* Si5 Yb3 [P31m, No. 157], Zn-on-Si substitution (ZnSi) (3-fold site), on 1 of 15 sublattice sites: BEEF-vdW density of states within about 0.4 eV of the Fermi level 0.425 states/eV per atom
* (100) Co1 Mo2 Ni1 surface [I4/mmm, No. 139], film thickness 3.7 Å: SCAN+rVV10 (remark: doubtful: it includes the strain energy of another functional's geometry) surface energy 3.07 J/m²
* gray As [R-3m], sheet, 1 layer: HSE06+D3(BJ) calculated band gap 2.36 eV [experiment: bulk As (grey amorphous): band gap = 1.2 eV (300 K)]
* O5 Ta2 [Pmmn, No. 59], As-on-O substitution (AsO) (site 1 of 3), with 5% arsenic: PBEsol net spin moment of the cell 1 μB, largest spin moment on one atom 0.416 μB
* Al3 N8 Sc5 [P4mm, No. 99]: RS-DDH calculated widest gap near the Fermi level 1.192 eV, calculated gap between filled and empty levels 1.192 eV
* La1 Pt4 Zn1 [F-43m, No. 216], neutral N interstitial (N$_\text{i}$), 24-site supercell: HISS density of states within about 0.4 eV of the Fermi level 0.313 states/eV per atom
* Ca2MgZn3 [P63/mmc], neutral Zn-on-Ca antisite, 36-atom cell, from the pure elements: LDA (remark: doubtful: it includes the strain energy of another functional's geometry) defect formation energy 0.83 eV
* In6Ga2As7Sb [Cm], Mg substituting for In (site 2 of 6), 1 in 18: PBEsol substitution energy 0.00 eV
* Cl1 I1 Pb1 [P3m1, No. 156], 2D sheet, 4L: HSE12 (remark: doubtful) ionization potential 7.01 eV
* Cu10 Sc1 Zr1 [Pmmm, No. 47], neutral missing Cu atom (VCu) (site 1 of 5), 24-site supercell: HSE06 density of states within about 0.4 eV of the Fermi level 0.465 states/eV per atom
* VSe2 [P-6m2], As substituting for Se (site 1 of 4), 1 in 24: MS0 density of states within about 0.4 eV of the Fermi level 0.260 states/eV per atom, spin polarisation near the Fermi level 62.43 %, net spin moment of the cell 13 μB, largest spin moment on one atom 1.367 μB
* Br1 Cr1 Se1 [P3m1, No. 156], 2D sheet, 2L: HSEsol (remark: doubtful) ionization potential 5.88 eV